First-principles data

Task: estimate the DFT-r2SCAN result for non-crystalline SiLaON (32.5 at.% Si, 9.7 at.% La, 13.9 at.% O and 43.9 at.% N) (remark: a learned potential made the glass).
Answer: static dielectric constant 14.0

Q: What does r2SCAN with HSE06's shift give for non-crystalline zinc zirconium indium oxide (Zr/(Zn+Zr+In) = 0.3, In/(Zn+Zr+In) = 0.28) (remark: a learned potential made the glass)?
A: The refractive index at 633 nm is 2.094.

Task: estimate the r2SCAN with HSE06's shift result for non-crystalline SiCaYON (30.4 at.% Si, 7.2 at.% Ca, 4.6 at.% Y, 23.7 at.% O and 34.1 at.% N) (remark: a learned potential made the glass).
Answer: theoretical Tauc gap 4.86 eV and refractive index at 633 nm 1.898

Q: What does DFT-r2SCAN give for non-crystalline lanthanum zirconium silicon oxide (Zr/(La+Zr+Si) = 0.31, Si/(La+Zr+Si) = 0.09) (remark: a learned potential made the glass)?
A: The static dielectric constant is 23.0.

Task: estimate the r2SCAN with HSE06's shift result for amorphous La61Y39 oxide (remark: a learned potential made the glass).
Answer: theoretical Tauc gap 5.05 eV and refractive index at 633 nm 2.038

Task: estimate the DFT-r2SCAN result for non-crystalline As-Te-Ge (34 at.% Te and 24 at.% Ge, balance As) (remark: a learned potential made the glass).
Answer: static dielectric constant 21.4

Q: What does DFT-r2SCAN give for a-Fe-Co-P-Ti (22 at.% Co, 17 at.% P and 15 at.% Ti, balance Fe) (remark: a learned potential made the glass)?
A: The density is 6.930 g/cm³, the mean coordination is 12.3, the mean bond length is 2.597 Å and the formation energy is -0.246 eV/atom.

Q: What does r2SCAN with HSE06's shift give for amorphous In20Ge13Sb8Se59 (remark: a learned potential made the glass; this method failed a lab check: Tauc gap, between like materials)?
A: The theoretical Tauc gap is 1.37 eV.

Task: estimate the r2SCAN+rVV10 result for amorphous Hf53Nb28Zn19 oxide (remark: a learned potential made the glass).
Answer: density 7.473 g/cm³, Young's modulus 122 GPa, mean coordination of the cations 5.95, mean bond length 2.060 Å and formation energy -3.17 eV/atom

Q: What does r2SCAN+rVV10 give for non-crystalline SiCN (atomic ratio Si:C:N = 66:5:29, 2.578 g/cc) (remark: a learned potential made the glass)?
A: The Young's modulus is 167 GPa, the mean bond length is 2.035 Å, the formation energy is -0.349 eV/atom and the pressure is -2.6 GPa.

Q: What does DFT-r2SCAN give for non-crystalline AlLaMgON (23.5 at.% Al, 9.8 at.% La, 9.4 at.% Mg, 53.3 at.% O and 4 at.% N) (remark: a learned potential made the glass)?
A: The static dielectric constant is 13.0.

Task: estimate the DFT-r2SCAN result for amorphous Fe61B34W5 (remark: a learned potential made the glass).
Answer: density 8.002 g/cm³, mean coordination 11.8, mean bond length 2.400 Å and formation energy -0.0216 eV/atom